| formula | symmetry | functional | heat of formation [eV per atom] |
|---|---|---|---|
| PaFeCoH6 | P-6m2 | r2SCAN | -0.20 |